{"compound": "tetragonal Nb2TiSi2", "space_group": "P4/mbm, no. 127", "system": "(001) plane strained biaxially by -2.25%", "method": "DFT (r2SCAN)", "mean density of states in a window of roughly ±0.2 eV centred on E_F [states/eV per atom]": 0.250, "energy difference ΔE with respect to the unstrained lattice [meV per atom]": 20.63, "mean in-plane stress σ_∥ (positive = tensile) [GPa]": -9.502}
{"compound": "1T-tantalum disulfide", "space_group": "P-3m1, no. 164", "system": "uniaxial [11-20] strain of +2%", "method": "OFR2", "mean density of states in a window of roughly ±0.2 eV centred on E_F [states/eV per atom]": 0.547, "average v_F [10⁵ m/s]": 4.973}